Computed values

With r2SCAN+rVV10, we obtain for ZrO2 in P42/nmc a maximum acousto-optic figure of merit M2 for longitudinal waves of 1.40 10⁻¹⁵ s³/kg, a largest Brillouin scattering figure of merit n⁷p²/ρv of 111.6 10⁻⁹ m² s/kg, a pressure coefficient of the mean refractive index of 1.19 10⁻³ per GPa and a largest stress-optical coefficient of 4.88 per TPa.
Calculations on the (01-15) facet of rhombohedral Ag₃PbF₆ in R-3 with r2SCAN meta-GGA (remark: perhaps lowered by a distortion) yield a surface energy σ of 0.28 J/m^2.
Calculations on rhombohedral GaCrO₃ in R-3 with r2SCAN+U yield a formation energy per atom of -2.26 eV atom⁻¹.
With r2SCAN meta-GGA, we obtain for orthorhombic Sc₃RhZn₂ in Cmmm a cell volume per atom of 17.8 Å³/atom.
With r2SCAN+rVV10, we obtain for the (102) facet of tetragonal InAs₂Te in P4/mmm (remark: perhaps lowered by a distortion) a surface energy σ of 0.20 J/m^2.
With HSE06 hybrid DFT, we obtain for delta-yttrium sulfide in P2₁/m an a-axis lattice thermal conductivity at 300 K (BTE, HSE06) of 2.73 W/(m K), a phononic thermal conductivity κph parallel to the crystallographic b axis at 300 K from the BTE at the HSE06 level of 4.14 W/(m K), a phonon thermal conductivity along c at 300 K from Boltzmann transport calculations with the HSE06 hybrid functional of 2.28 W/(m K), a MFP below which phonons contribute 50% of κ_lat at 300 K (HSE06, BTE) of 45.5 nm, an isotropic average of κl at 300 K in the absence of isotopic disorder (HSE06 Boltzmann transport calculation) of 3.05 W/(m K) and a HSE06-BTE ratio of four-phonon to total scattering for heat-conducting modes at T = 300 K of 4.0 %.
With r2SCAN+rVV10, we obtain for Nb2Te9 in P-1 a crystal density of 6.13 g/cm^3, an energy above the lowest-energy combination of other phases of 19 meV per atom and an E_coh of 3.61 eV atom⁻¹.
With r2SCAN meta-GGA, we obtain for Nb2Ru3Zn in P-3m1 a bulk modulus B of 244 GPa.
In the lab, Ga2S3 (Cc) shows an optical gap of 3.44 eV (α, monoclinic). With HSE06 hybrid DFT, we obtain for monoclinic Ga2S3 in Cc a calculated min. direct gap of 2.96 eV.
In the lab, GaAs (F-43m) shows a band gap of 1.4 eV (zincblende). Calculations on gallium arsenide with DD-r2SCANH with spin-orbit coupling yield a calculated bandgap of 1.24 eV.
Calculations on rhombohedral Ba₃Y₄O₉ in R32 with an optimally tuned hybrid (PBE-based) yield an optimally tuned short-range exact-exchange fraction of 25.2 % and a quadratic spread of the Wannier function used to tune the functional of 1.63 Å².
With r2SCAN+rVV10, we obtain for orthorhombic NaZnSb₂ in Pmmn a cell volume per atom of 26.1 Å³/atom.
With r2SCAN meta-GGA, we obtain for triclinic Sr₃Bi₂V₃O₁₄ in P-1 a bulk modulus B of 63 GPa.
With r2SCAN meta-GGA, we obtain for LiPr2OsO6 in P21/c a modulus of elasticity in shear of 58 GPa and an elastic modulus of 150 GPa.
With derived from AMSET without the carriers' screening of phonons (r2SCAN's bands fitted to HSE06's, with spin-orbit coupling), and from the phonons' Boltzmann equation (r2SCAN+rVV10), we obtain for hexagonal indium monotelluride in P6₃/mmc a figure of merit zT at 600 K and optimal electron doping, with κl scaled from its 300 K value of 0.459.
Calculations on the (11-22) surface of Ni2Se3 in P-31c with r2SCAN meta-GGA yield a work function Φ of 5.39 eV.
Calculations on orthorhombic Fe₂Ga in Pnma with r2SCAN meta-GGA yield a crystal density of 8.08 g/cm^3, an energy above the lowest-energy combination of other phases of 26 meV per atom, an E_coh of 4.15 eV atom⁻¹ and an electronic density of states at the Fermi level N(EF) of 0.41 per eV per atom.
Calculations on InAlSb2 in P-4m2 (temperature: 300, grain: 20) with Boltzmann equation in PET-MAD, on a structure that the potential relaxed and DFT didn't yield a coherence fraction κC/κL at 300 K (MLIP, BTE) of 0.24 %, a fractional four-phonon scattering rate Γ4/Γ_tot of heat-carrying phonons at 300 K from the Boltzmann transport equation (BTE) using an ML interatomic potential of 20.5 %, a cutoff MFP giving half of the total lattice thermal conductivity at 300 K by the BTE with a machine-learned force field of 302.6 nm, a lattice thermal conductivity along the a axis at 300 K from the Boltzmann transport equation with a machine learning interatomic potential of 14.40 W/(m K), a κph,b (300 K, MLIP + BTE) of 14.40 W/(m K) and a lattice contribution to the c-axis thermal conductivity at 300 K from Boltzmann transport theory with a machine learning potential (MLP) of 12.62 W/(m K).
Calculations on orthorhombic CaSmGa₂Al₂ in Imm2 with r2SCAN meta-GGA yield a cell volume per atom of 20.4 Å³/atom.
Calculations on orthorhombic scandium digermanide in Cmcm with r2SCAN with the coupling to phonons yield an electronic heat capacity coefficient calculated with r2SCAN, after any correction for spin-orbit interaction of 3.91 mJ/(mol K²).
Calculations on triclinic GeAsS in P-1 with TASK yield a calculated Eg^dir − Eg (TASK) of 0.77 eV.
Calculations on hexagonal tantalum diboride with r2SCAN meta-GGA yield a spectral bandwidth of optical hyperbolicity of 0.00 eV, a chroma C* of 1, a L* value of 87, an a* (+ red, − green) of 1, a b* (yellowness/blueness) of 0.0 and a principal plasma energy ratio ħω_p,mid/ħω_p,max of 0.96.
Calculations on orthorhombic TaW₅ in Cmmm with r2SCAN meta-GGA yield a net magnetization of 0.00 Bohr magnetons per atom.
With r2SCAN meta-GGA, we obtain for the (10-10) facet of MAX-phase Hf₂GeC a work function Φ of 3.81 eV.
Calculations on trigonal La₄Rh₂Br₃ in P-3m1 with r2SCAN+D4 (remark: without scattering by electrons; metallic, and in good metals electrons carry most of the heat; the lattice part leaves out scattering by electrons, so may be too high) yield a r2SCAN-BTE κl ∥ a at 300 K of 2.48 W/(m K), a lattice contribution to the thermal conductivity along b at 300 K (Boltzmann transport, r2SCAN meta-GGA) of 2.48 W/(m K), a c-axis κ_lat at 300 K from first-principles Boltzmann transport (r²SCAN) of 0.32 W/(m K), an isotopically pure average lattice thermal conductivity at 300 K (r2SCAN, BTE) of 1.77 W/(m K) and a r2SCAN-BTE phonon thermal conductivity at 300 K, maximised over all directions of 2.48 W/(m K).
With r2SCAN meta-GGA, we obtain for the (11-21) facet of β-diniobium nitride a work function Φ of 4.08 eV.
With r2SCAN+rVV10, we obtain for monoclinic Ba₈AgGa₂ in C2/m a modulus of elasticity in shear of 9 GPa and an elastic modulus of 22 GPa.
Calculations on cubic MgCu₄In in F-43m with r2SCAN meta-GGA yield a cell volume per atom of 14.2 Å³/atom.
With r2SCAN meta-GGA, we obtain for the (101) surface of Pr2Ga2Ge in Immm a work function Φ of 2.67 eV.
With r2SCAN meta-GGA, we obtain for monoclinic Cu₂CdSnSe₃S in Cm (remark: without scattering by electrons) a r2SCAN-BTE κl ∥ a at 300 K of 5.38 W/(m K), a lattice contribution to the thermal conductivity along b at 300 K (Boltzmann transport, r2SCAN meta-GGA) of 4.71 W/(m K), a c-axis κ_lat at 300 K from first-principles Boltzmann transport (r²SCAN) of 4.86 W/(m K), an isotopically pure average lattice thermal conductivity at 300 K (r2SCAN, BTE) of 4.89 W/(m K) and a r2SCAN-BTE phonon thermal conductivity at 300 K, maximised over all directions of 5.39 W/(m K).
Calculations on tetragonal Fe₅Cu₄ in I4/mmm with r2SCAN meta-GGA yield a largest atomic magnetic moment of 2.92 μB, a spontaneous magnetization of 1.54 T, a modulus of the electron spin polarization P(EF) of 66 % and an energetic preference for ferromagnetism over the lowest-lying alternative ordering of 50 meV per magnetic atom.
Calculations on PbBi2S4 in Pnma with r2SCAN+rVV10 yield a formation energy per atom of -0.52 eV atom⁻¹.